Simulation summary

We ran r2SCAN+rVV10 on C15H18N2O3 [No. 2] and found that its mean Bader atomic volume of carbon is 8.9 Å3, its mean Bader atomic volume of hydrogen is 5.9 Å3, its mean Bader atomic volume of oxygen is 15.5 Å3 and its mean Bader atomic volume of nitrogen is 12.7 Å3.

We ran r²SCAN on Zr2Mn2Si2C [No. 12] and found that its mean Bader atomic volume of zirconium is 13.6 Å3, its mean Bader atomic volume of manganese is 11.8 Å3, its mean Bader atomic volume of silicon is 18.0 Å3 and its mean Bader atomic volume of carbon is 12.2 Å3.

We ran r2SCAN+rVV10 on Cs6SI4 [No. 167] and found that its mean Bader atomic volume of cesium is 41.6 Å3, its mean Bader atomic volume of sulfur is 39.0 Å3 and its mean Bader atomic volume of iodine is 62.2 Å3.

When Y6RhZn [No. 139] is calculated with r²SCAN, the mean Bader atomic volume of yttrium is 26.3 Å3, the mean Bader atomic volume of rhodium is 34.2 Å3 and the mean Bader atomic volume of zinc is 28.5 Å3.

When LiAc4AgO8 [No. 65] is calculated with r²SCAN, the mean Bader atomic volume of lithium is 4.0 Å3, the mean Bader atomic volume of silver is 16.6 Å3, the mean Bader atomic volume of actinium is 21.4 Å3 and the mean Bader atomic volume of oxygen is 15.1 Å3.

When Hf4MoPd3 [No. 123] is calculated with r²SCAN, the mean Bader atomic volume of hafnium is 14.4 Å3, the mean Bader atomic volume of molybdenum is 21.1 Å3 and the mean Bader atomic volume of palladium is 22.0 Å3.

When Nb2IrPd2 [Immm] is calculated with r²SCAN, the mean Bader atomic volume of niobium is 13.1 Å3, the mean Bader atomic volume of iridium is 19.7 Å3 and the mean Bader atomic volume of palladium is 16.4 Å3.

When PtGa [No. 62] is calculated with r²SCAN, the mean Bader atomic volume of platinum is 21.1 Å3 and the mean Bader atomic volume of gallium is 12.3 Å3.

When Rb2ZnP2Se6 [No. 2] is calculated with r2SCAN+rVV10, the mean Bader atomic volume of rubidium is 29.0 Å3, the mean Bader atomic volume of zinc is 14.2 Å3, the mean Bader atomic volume of phosphorus is 14.7 Å3 and the mean Bader atomic volume of selenium is 35.3 Å3.

We ran r2SCAN+U on NaNi2O4 [No. 7] and found that its mean Bader atomic volume of sodium is 9.0 Å3, its mean Bader atomic volume of nickel is 7.1 Å3 and its mean Bader atomic volume of oxygen is 13.3 Å3.

We ran r²SCAN on RhNbO4 [Cmmm] and found that its mean Bader atomic volume of rhodium is 11.6 Å3, its mean Bader atomic volume of niobium is 9.2 Å3 and its mean Bader atomic volume of oxygen is 11.5 Å3.

We ran r²SCAN on La3Mg3IrIn2 [P-62m] and found that its mean Bader atomic volume of lanthanum is 26.3 Å3, its mean Bader atomic volume of magnesium is 9.4 Å3, its mean Bader atomic volume of iridium is 46.2 Å3 and its mean Bader atomic volume of indium is 44.6 Å3.